DFT results

Sb₂Te(0001)/AlP(110)
functional: r2SCAN+rVV10
shortest distance across: 2.82 Å
interface dipole: -0.39 eV